Simulation summary

CoNiSi4 (P4/mmm), neutral Si vacancy, 24-atom cell / DFT (PBE) / mean outward NN displacement Δr around the defect: -0.004 Å / maximum host-atom displacement: 0.053 Å
MoN2W (P3m1), hafnium incorporated on the tungsten sublattice (site 2 of 2), 1 of 8 replaced / DFT (r2SCAN) / density of states within about 0.4 eV of the Fermi energy: 0.418 states/eV per atom
galena (lead sulphide), (001) surface, d_slab = 5.9 Å / vdW-DF-C09 / computed band gap Eg: 1.7 eV; vs experiment: bulk PbS (Fm-3m): band gap 0.42 eV (300 K)
AsNb2P (Imm2) / DFT (PBE) (remark: doubtful) / density of states within about 0.2 eV of the Fermi energy: 0.176 states/eV per atom / average electron speed at the Fermi level: 3.084 10⁵ m/s
2H-silicon carbide / DFT (PBE) / computed min. direct gap: 3.928 eV; vs experiment: SiC (3C, F-43m): smallest direct gap 6.0 eV (298 K)
SnSiGe2 (R3m), neutral Ge-on-Si antisite, 28-atom cell, from the pure elements / DFT (PBE) / defect formation enthalpy ΔHf: -0.2 eV
Al2InN4Sc (P3m1), (11-20) surface, d_slab = 5.0 Å / hybrid DFT (HSE06) / IP: 5.3 eV
rock salt indium(III) phosphide (Fm-3m) / RPBE / density of states within about 0.2 eV of the Fermi energy: 0.517 states/eV per atom / average electron speed at the Fermi level: 7.208 10⁵ m/s
PdRuSi4 (R-3m), (11-20) surface, d_slab = 4.0 Å / AM05 (remark: doubtful: it includes the strain energy of another functional's geometry) / surface energy per unit area: 1.2 J m⁻²
fct iron platinum, (110) surface, d_slab = 11.4 Å / DFT (PBEsol) / surface energy per unit area: 2.5 J m⁻²
AuCoSi4 (R-3m) / DFT (PBE) / density of states within about 0.2 eV of the Fermi energy: 0.359 states/eV per atom
SiGe (P3m1), S substituting for Ge, 1 in 18 / hybrid DFT (HSE06) (remark: doubtful: the step to a band edge, which was taken from another method's bands, may not hold here) / computed ε(lowest unoccupied) − ε(highest occupied): 0.088 eV
double perovskite La2LiO6Ta, (010) surface, d_slab = 5.8 Å / HSE06@PBE / computed min. direct gap: 4.851 eV
HfGeO4 (I-4m2), (100) surface, 5.8 Å film / HSE06@PBE / computed min. direct gap: 4.219 eV
HfPdSi, slab cut parallel to the (001) plane, ~11 Å thick, outermost Si replaced by Pb / DFT (LDA) / computed band gap Eg: 0.0 eV
AsGaP2Se6 (R3), two-dimensional (2D) nanosheet, 2-layer / r2SCAN+rVV10 / computed band gap Eg: 0.9 eV
Al3BP4 (P-43m) / PBE+D3(BJ) / computed band gap Eg: 1.1 eV
CoNi2Si6 (Immm) / DFT (LDA) (remark: doubtful: it includes the strain energy of another functional's geometry) / formation enthalpy: -0.5 eV atom⁻¹
HfZrO4 (HZO) (Pmn2_1), neutral zirconium-on-hafnium antisite defect, simulation box of 24 atoms / HSE06@PBE / computed largest gap near EF: 5.661 eV / computed ε(lowest unoccupied) − ε(highest occupied): 5.661 eV
S4TaZr (P2/m), two-dimensional (2D) nanosheet, 1 ML / DFT (LDA) (remark: doubtful: it includes the strain energy of another functional's geometry) / formation enthalpy: -1.4 eV atom⁻¹
GdS (gadolinium monosulfide) (Fm-3m), (110) surface, d_slab = 7.8 Å / DFT (PBEsol) (remark: not the ground state; doubtful) / density of states within about 0.2 eV of the Fermi energy: 1.022 states/eV per atom / spin polarization around the Fermi energy: -50.83 %
B2 TaW / PET-OMat-S (machine-learned potential) / mixing energy relative to W and Ta in the Im-3m structure: -90.03 meV atom⁻¹
MoN2Ta (P3m1), carbon incorporated on the nitrogen sublattice (site 4 of 4), dopant: C, 6.25% / DFT (r2SCAN) (remark: doubtful: the cells may differ in a second way, such as a distortion that only some of them made, so their differences needn't come from the stated change) / density of states within about 0.4 eV of the Fermi energy: 0.295 states/eV per atom
CdHgZnS3 (Cm), (010) surface, 4.1 Å film / DFT (PBE) / surface energy per unit area: 0.2 J m⁻²